Computed values

Within optB86b-vdW on r²SCAN geometries, Sn impurity in Mo3Si (Pm-3n, no. 223) (chemical-potential range limited by precipitation of the pure elements or by vacancies forming spontaneously, without other compounds as competing phases) (remark: not checked against measurements) is found to have an equilibrium activation energy of diffusion as an interstitial, from its most stable site (Mo-rich) of 9.92 eV and an equilibrium activation energy of diffusion as an interstitial, from its most stable site (Si-rich) of 8.70 eV.

Os impurity in TiSi (Pnma, no. 62) (chemical-potential range limited by precipitation of the pure elements or by vacancies forming spontaneously, without other compounds as competing phases) was studied in r2SCAN (remark: not checked against measurements), where its equilibrium activation energy of diffusion as an interstitial, from its most stable site (Ti-rich) equals 5.62 eV and its equilibrium activation energy of diffusion as an interstitial, from its most stable site (Si-rich) equals 5.18 eV.

Within PBEsol on r²SCAN geometries, W impurity in HfC (Fm-3m, no. 225) (chemical-potential range limited by precipitation of the pure elements or by vacancies forming spontaneously, without other compounds as competing phases) (remark: not checked against measurements) is found to have an equilibrium activation energy of diffusion as an interstitial, from its most stable site (Hf-rich) of 10.32 eV and an equilibrium activation energy of diffusion as an interstitial, from its most stable site (C-rich) of 11.54 eV.

Within RPBE on r²SCAN geometries, W impurity in Pd2Si (P-62m, no. 189) (chemical-potential range limited by precipitation of the pure elements or by vacancies forming spontaneously, without other compounds as competing phases) (remark: not checked against measurements; a lower, disordered structure isn't counted; this route is in doubt) is found to have an equilibrium activation energy of diffusion as an interstitial, from its most stable site (Pd-rich) of 2.98 eV and an equilibrium activation energy of diffusion as an interstitial, from its most stable site (Si-rich) of 3.09 eV.

Within r2SCAN, Cd impurity in MoSi2 (I4/mmm, no. 139) (chemical-potential range limited by precipitation of the pure elements or by vacancies forming spontaneously, without other compounds as competing phases) (remark: not checked against measurements; may not be converged with the cell's size; a lower, disordered structure isn't counted; this route is in doubt) is found to have an equilibrium activation energy of diffusion as an interstitial, from its most stable site (Mo-rich) of 6.49 eV and an equilibrium activation energy of diffusion as an interstitial, from its most stable site (Si-rich) of 5.79 eV.

Within PBEsol on r²SCAN geometries, Os impurity in WC (P-6m2, no. 187) (chemical-potential range limited by precipitation of the pure elements or by vacancies forming spontaneously, without other compounds as competing phases) (remark: not checked against measurements) is found to have an equilibrium activation energy of diffusion as an interstitial, from its most stable site (W-rich) of 11.62 eV and an equilibrium activation energy of diffusion as an interstitial, from its most stable site (C-rich) of 12.12 eV.